Calculated properties

F-43m InSb containing 4.5×10²⁰ cm⁻³ of Cd_In defects (3.12% of In sites), periodic array of neutral dopants, at the undoped r2SCAN+rVV10 lattice, no spin-orbit coupling
functional: TASK on r2SCAN geometries
remark: not checked against measurements
hole Fermi energy Ev − EF of the undoped host at equal hole density in the rigid-band approximation: 0.210 eV
rigid-band density of states at the Fermi level of the undoped host at the same hole concentration: 3.4e+21 per eV per cm³

ZrCp(NMe2)3 adsorbed on Ge(100)-(2×1), with one H on each dimer atom, coverage 0.78 per nm², intact
functional: r2SCAN+rVV10
remark: not checked against measurements; at best metastable, as a reacted form is lower in r2SCAN+rVV10
adsorption energy E_ads (negative = exothermic): -0.71 eV

Ag (Fm-3m), free-standing 2.29 nm diameter [110] nanowire, 69 atoms per repeat
functional: r2SCAN
N_broken/N_bulk for bonds no longer than 3.48 Å in the ideal cut: 11 %
proportion of under-coordinated atoms in the unrelaxed, as-cut geometry: 38 %

wurtzite ZnO (P63mc), Ag on Zn's site next to a vacancy of Zn, net spin 1 μB at charge 0 and 0 μB at charge -1
functional: DD-r2SCAN
remark: a lower electronic state was found; from an extrapolated curve; such barriers missed their lab check, and real ones can be far lower
height of the crossing point above the initial-state minimum in the configuration coordinate diagram, hole capture at q = -1: 0.08 eV

amorphous oxide of In and Zn in the atomic ratio 1:3, In atom (bonded to 5 O at 2.04 to 2.21 Å), defect-free, quenched sample 5
functional: r2SCAN with semicore states
remark: such values missed their lab check, which had only other elements; a learned potential made the glass; the sign means little, as η is near 1
¹¹⁵In quadrupolar coupling constant C_Q: 329 MHz

OH-terminated α-cristobalite SiO2(101) with 4.9 single Si-OH groups per nm², band of the bend of OH bonded to Al and Si (one mode per cell) at the reacting site before the step Al-O-H* + HfCl4 → Al-O-HfCl3* + HCl (earlier: AlMe3 monomer binds at O-H and loses Me as CH4, then H2O replaces the grafted group's Me with OH, releasing CH4 (twice)), 1.6 nm² cell
functional: rev-vdW-DF2
remark: not checked against measurements
out-of-plane IR intensity per cell: 130 km/mol

reactant complex of the gas-phase ligand exchange Ni(acac)2 + Si2H6 → NiH(acac) + CH3C(O)CHC(CH3)OSiH2SiH3, triplet; acac: acetylacetonate
functional: ωB97X-D3(BJ)
remark: a ground state's spin is unsure
relative entropy at 298 K and 1 bar (vs. separated reactants): -163.9 J/(mol K)

the reactant complex of the gas-phase protolysis WBr5 + CH3CH2OH → W(CH3CH2O)Br4 + HBr, doublet
functional: ωB97X-D3(BJ)
relative entropy at 298 K and 1 bar (vs. separated reactants): -168.4 J/(mol K)
Hirshfeld group charge Q of the atoms originating from the first reactant: -0.23 e
net unpaired spin population on the atoms from the first reactant: 1.00

luzonite Ga3AlAs4 (P-43m), N interstitial (N_i), an ordered alloy
functional: HSE06
remark: a lower state may be missing; this method missed its lab check
lowest charge state that is stable: -1 e

amorphous Ga-Zn oxide (Ga:Zn = 1:5), O atom (of a hydroxyl; neighbours Zn at 1.92 Å (which has 4 O), Zn at 2.07 Å (4 O), Zn at 2.09 Å (4 O); H at 0.997 Å; 1.0 Å from the defect) at interstitial H (charge +1; as a hydroxyl; nearest metals Zn at 2.3 Å, Zn at 2.4 Å, Zn at 2.5 Å, Zn at 2.7 Å and Zn at 3.0 Å)
functional: r2SCAN with half a core hole
remark: such values missed their lab check; a learned potential made the glass
oxygen K-edge absorption threshold shift ΔE relative to the same atom in the absence of the defect: 2.09 eV
centre-of-gravity shift of the O K-edge absorption spectrum with respect to the same atom in the defect-free cell: 1.72 eV

amorphous oxide of In and Zn in the atomic ratio 5:1, O atom (of a hydroxyl; neighbours In at 2.10 Å (which has 5 O), In at 2.23 Å (5 O), In at 2.36 Å (6 O); H at 1.018 Å; 1.02 Å from the defect) at an O vacancy holding two H (charge +2; as one H on metal and a hydroxyl; the missing O was bonded to 2 In and 1 Zn; nearest metals Zn at 1.9 Å, In at 2.3 Å, In at 2.5 Å, Zn at 2.7 Å and In at 3.4 Å)
functional: r2SCAN
remark: not checked against measurements; a learned potential made the glass; without the cell's charged background, about 0.2 eV higher per unit of positive charge; with the core hole its sign may differ
initial-state O 1s core-level binding energy shift relative to the O average in the defect-free film: 0.65 eV
initial-state O 1s core-level binding energy shift relative to the same atom in the defect-free structure: 0.91 eV

amorphous oxide of In and Zn in the atomic ratio 2:1, O atom (bonded to 2 In and 1 Zn; 3.14 Å from the defect) at an O vacancy (charge +2; the missing O was bonded to 3 In; nearest metals In at 2.4 Å, In at 2.5 Å, Zn at 2.8 Å, In at 3.2 Å and In at 3.4 Å)
functional: HSE06 on r2SCAN geometries
remark: such values missed their lab check; a learned potential made the glass
¹⁷O quadrupolar coupling constant C_Q: 4.01 MHz

C2H6 on hydroxylated β-Ga2O3(010) with 5.8 μ1-OH and 5.8 bridging OH per nm², coverage 0.73 per nm², intact
functional: RPBE-D3//r2SCAN+rVV10
remark: not checked against measurements
adsorption energy E_ads (negative = exothermic): -0.33 eV

gaseous GeF(NH2)3, name: triaminofluorogermane
functional: binary-encounter-Bethe (BEB) theory on G0W0 levels//ωB97X-D3(BJ)
remark: not checked against measurements
electron-impact ionisation rate coefficient for Maxwellian electrons at kT = 2 eV: 2.3e-16 m³/s
electron-impact ionisation rate coefficient for Maxwellian electrons at kT = 3 eV: 2e-15 m³/s
electron-impact ionisation rate coefficient for Maxwellian electrons at kT = 5 eV: 1.4e-14 m³/s
electron-impact ionisation rate coefficient for Maxwellian electrons at kT = 10 eV: 7.7e-14 m³/s

boron adatom on rhodium (100)
functional: transition-state theory on RPBE with r2SCAN+rVV10's prefactor
remark: the same calculation in r2SCAN+rVV10 missed its lab check on barriers; the saddle lies beneath the surface
hopping rate per path in the easiest direction at 25 °C: 3.3e-07 s⁻¹
hopping rate per path in the easiest direction at 100 °C: 0.0030 s⁻¹
hopping rate per path in the easiest direction at 250 °C: 100 s⁻¹
hopping rate per path in the easiest direction at 400 °C: 33000 s⁻¹

reaction H2O* + O* → 2 OH* on Ru/Si-terminated CsCl-type RuSi(110) precovered with 14.4 Si per nm², 0.97 nm² cell
functional: r2SCAN+rVV10//rev-vdW-DF2
remark: the same calculation in rev-vdW-DF2 missed its lab check on clean surfaces' barriers; the surface itself rearranges; an adsorbed state may be short-lived
reverse Ea relative to isolated adsorbed products: 0.73 eV

V_Si near the polar-face nitrided SiO2–4H-SiC interface, 1.3 Å into the 4H-SiC from interface 2, the C face, (000-1), of 4H-SiC against nitrided SiO2, at a site bonded to 2 C + 2 N
functional: HSE06
remark: one site in one model; includes a wider rearrangement of the stack; this method missed its lab check
optical transition level for charge -1 → -2 above EV of 4H-SiC: 3.62 eV
Franck-Condon shift in the final state of the -1 → -2 charge transition: 0.61 eV
optical transition level for charge -2 → -1 above EV of 4H-SiC: 2.39 eV
Franck-Condon shift in the final state of the -2 → -1 charge transition: 0.62 eV
configuration-coordinate difference ΔQ between the -1 and -2 charge states: 1.3 amu^½ Å

amorphous oxide of In and Ga in the atomic ratio 2:1, O atom (bonded to 3 In and 1 Ga; 3.23 Å from the defect) at an O vacancy holding one H (charge +1; as H on metal; the missing O was bonded to 2 In and 2 Ga; nearest metals Ga at 1.8 Å, In at 2.2 Å, Ga at 2.3 Å, In at 2.4 Å and Ga at 3.4 Å)
functional: LAK on r2SCAN geometries
remark: such values missed their lab check; a learned potential made the glass; the structure isn't a minimum in HSE06
¹⁷O quadrupolar coupling constant C_Q: -2.77 MHz

amorphous oxide of Ga and Zn in the atomic ratio 1:1, O atom (of those within 4 Å) whose 1s level changes most at an O vacancy (charge 0)
functional: r2SCAN ΔSCF
remark: not checked against measurements; a learned potential made the glass; some sites include a lasting rearrangement of the glass
mean O 1s binding energy of 32 sites minus that of all O atoms in the defect-free film: -0.10 eV
minimum ΔEB(O 1s) over 32 sites, referenced to the mean for O in the defect-free film: -1.11 eV
O 1s core-level shift (CLS) from the mean O 1s BE of the defect-free film, maximum across 32 sites: 0.71 eV
O 1s binding energy shift scatter (1σ, 32 sites): 0.44 eV
ΔBE(O 1s) vs. the defect-free film's O mean, avg. of the 10 sites bonded to 2 Ga + 1 Zn: -0.01 eV
ΔBE(O 1s) vs. the defect-free film's O mean, avg. of the 6 sites bonded to 2 Ga + 2 Zn: 0.22 eV

Si–N bond cleavage in Si(NH2)F2-N(SiH3)2 (a silicon nitride cluster model) by OH⁻ with N(CH3)4⁺ in aqueous solution, 3 further explicit waters, etchant at 1 mol/L, its parts already together, associative path
functional: ωB97M-V/C-PCM//B3LYP-D4
remark: this method missed its lab check
Gibbs energy change ΔG for forming the prereaction complex from the separated reactants at 25 °C: 24.9 kJ/mol
ΔG at 25 °C from the separated reactants to the first transition state (Si–O bond formation with hydrogen transfer): 34.4 kJ/mol
G(first intermediate, adduct) − G(separated reactants) at 25 °C: -67.8 kJ/mol
TS2 free energy at 25 °C referenced to infinitely separated reactants (Si-O bond forming, 2 H transfers): 8.7 kJ/mol
free energy of intermediate 2 (an adduct) with respect to the isolated reactants at 25 °C: -67.0 kJ/mol
G(INT3, adduct) − G(separated reactants) at 25 °C: -5.7 kJ/mol

4H-silicon carbide, C–Ti complex (C_Si–Ti_Si), 4H polytype, charge -1, C1 symmetry, local vibrational mode: the 5th highest of 5, in a phonon gap
functional: r2SCAN
remark: its lab check passed, but had no case like this
harmonic wavenumber ν̃: 666 cm-1
harmonic frequency with ¹³C substituted for ¹²C at the defect C atom: 663 cm-1

a-InGaZnO4 model prepared by cooling at 3 K/ps, Zn atom (neighbours O at 2.00, 2.00, 2.19 and 2.28 Å; H at 1.59 Å; nearest metal Zn at 2.96 Å; 1.59 Å from the defect) at interstitial H (charge -1; as H on metal; nearest metals Zn at 1.6 Å, Ga at 1.7 Å, Zn at 3.0 Å, Ga at 3.2 Å and In at 3.3 Å)
functional: r2SCAN ΔSCF
remark: not checked against measurements; a learned potential made the glass; usually not the lowest form at this charge; without the cell's charged background, about 0.2 eV higher per unit of positive charge
Zn 2p core-level shift (CLS) from the mean Zn binding energy in the pristine film: 0.35 eV

a-InGaZnO (In:Ga:Zn = 2:1:2), Zn atom (neighbours O at 1.92, 1.96, 2.04 and 2.04 Å; nearest metal Ga at 2.89 Å; 2.39 Å from the defect) at an O vacancy (charge +2; the missing O was bonded to 2 In, 1 Ga and 1 Zn; nearest metals Ga at 2.1 Å, Zn at 2.4 Å, In at 2.4 Å, In at 2.7 Å and Ga at 3.0 Å)
functional: HSE06 ΔSCF on r2SCAN geometries
remark: not checked against measurements; a learned potential made the glass; includes a lasting rearrangement of the glass; without the cell's charged background, about 0.2 eV higher per unit of positive charge
Zn 2p core-level shift (CLS) from the mean Zn binding energy in the pristine film: 0.39 eV

InAlP2 (space group P-4m2) with 12.5% of the Al atoms replaced by Si (1.4×10²¹ cm⁻³), ordered alloy, periodic array of neutral dopants, at the undoped r2SCAN lattice, no spin-orbit coupling
functional: LAK on r2SCAN geometries
remark: the same calculation in HSE06 missed its lab check
computed carrier-induced bandgap shift at matched electron density (undoped host, uniform neutralising background): 0.000 eV